Calculated properties

formula  space group  system  theory  result
monoclinic Li10Co(AsO4)4  Pm, monoclinic  -  r2SCAN+U  mass per unit volume 3.37 g/cm³; ΔE vs. competing phases 29 meV/atom
orthorhombic Zr4BN2 (023) surface  Cmcm, orthorhombic  -  DFT-r2SCAN  surface energy σ 1.99 J m-2
Y4Hf5N10  P2/m  (001) surface  DFT (LDA)  surface energy σ 1.83 J m-2
tetragonal Ba7Hf4O15  I4/mmm, tetragonal  -  r2SCAN+rVV10  heat of formation -3.52 eV per atom